Calculated properties

Formula  Symmetry  Theory  Remark  Highest optical phonon frequency at Γ [1/cm]
tetragonal PtIr2Fe  I-4m2, #119  PBEsol  without LO-TO splitting  212
BiGaSnTe  R3m  rVV10  without LO-TO splitting  213
tetragonal In2AgAu6  P42/mnm, #136  r²SCAN  without LO-TO splitting  140
cubic In2Hf6S  Fm-3m, #225  PET-OMAD-S+D3(BJ) (machine-learned potential)  without LO-TO splitting  448
tetragonal Pd2RuHf3  P4/mmm, #123  PET-OMat-S (machine-learned potential)  without LO-TO splitting  176
RbSiH3  P21/m  PET-OMAD-S (machine-learned potential)  without LO-TO splitting  1855
tetragonal Zr3MgN4  I4/mmm, #139  MACE-MPA-0 (machine-learned potential)  without LO-TO splitting  450
Ti2RuAl3  P63/mmc  MACE-MPA-0 (machine-learned potential)  without LO-TO splitting  446
hexagonal Sn2Ga3RhY3  P-62m, #189  PBEsol  without LO-TO splitting  202
monoclinic In2F3  C2/m, #12  PBEsol  without LO-TO splitting  376
tetragonal TaHfGe  P4/nmm, #129  PBEsol  without LO-TO splitting  245
monoclinic In2Ba3Ge4  C2/m, #12  PBEsol  without LO-TO splitting  195
Nb4SnSe8  F-43m  PET-OMAD-S (machine-learned potential)  without LO-TO splitting  286
Co4PtNi3  R3m  EAM (force field)  without LO-TO splitting  311
tetragonal Cu4NiPd  P4/mmm, #123  EAM (force field)  doubtful: it relaxed to a cell whose proportions differ from the given one's by over 8%; without LO-TO splitting  274
monoclinic ordered In0.4Al0.6P0.4As0.6  C2, #5  PBEsol  without LO-TO splitting  417
cubic GaPdY2  Fm-3m, #225  MACE-MPA-0 (machine-learned potential)  without LO-TO splitting  130
orthorhombic AlCuCa  Pnma, #62  PET-OMat-S (machine-learned potential)  without LO-TO splitting  253
tetragonal CuRh2Mg3  P4/mmm, #123  PBEsol  without LO-TO splitting  339
trigonal SnCu2P2  P-3m1, #164  PBEsol  without LO-TO splitting  306
TaRuCoGa  F-43m  SevenNet-0 (machine-learned potential)  without LO-TO splitting  159
rhombohedral CaS2O6  R3, #146  rVV10  without LO-TO splitting  1141
rhombohedral TaS2H  R3m, #160  MACE-MPA-0+D3(BJ) (machine-learned potential)  without LO-TO splitting  1460
monoclinic ZnPdLa3  C2/m, #12  SevenNet-l3i5 (machine-learned potential)  without LO-TO splitting  187
monoclinic Mo2WNb3  Cm, #8  PET-OMat-S (machine-learned potential)  without LO-TO splitting  245
orthorhombic NbTe5  Cmcm, #63  rVV10  without LO-TO splitting  226
Ba3Ag7In2  R-3m  r²SCAN  without LO-TO splitting  155
TiMn2O6  P-31m  PET-OMat-S (machine-learned potential)  not the ground state; without LO-TO splitting  707
monoclinic ordered In0.8Al0.2N  Cm, #8  PBEsol  without LO-TO splitting  658
RuIr2Co2  R-3m  SevenNet-0 (machine-learned potential)  without LO-TO splitting  237
trigonal CuNi3Ca2Si2  P3m1, #156  PBEsol  without LO-TO splitting  385
tetragonal Pd7ScGe2  I4/mmm, #139  PBEsol  without LO-TO splitting  250